Computed values

* HfRhCuSi₂ (space group #119): AM05 mean atomic volume 14.3 Å^3/atom
* Ge2Sn4Se5Te (space group P3m1), -1% biaxial strain in the (11-20) plane: r2SCAN meta-GGA mean atomic volume 26.9 Å^3/atom
* CaPt₂SiGe (space group #107): LAK mean atomic volume 18.6 Å^3/atom
* Ga2B3P5 (space group Imm2): r2SCAN meta-GGA mean atomic volume 14.7 Å^3/atom
* ordered Sn₀.₅Ge₀.₅O₂ (space group #119), at 20 GPa: r2SCAN meta-GGA mean atomic volume 11.0 Å^3/atom
* TaCu2 (space group Fmmm): EAM (force field) (remark: doubtful: it relaxed to a cell whose proportions differ from the given one's by over 8%) mean atomic volume 13.5 Å^3/atom
* Ti₂CAs (space group #194): TPSS mean atomic volume 13.2 Å^3/atom
* ordered YTe₀.₅Se₀.₅ (space group #160), +0.75% axial strain in the [112̄0] direction: BEEF-vdW mean atomic volume 26.9 Å^3/atom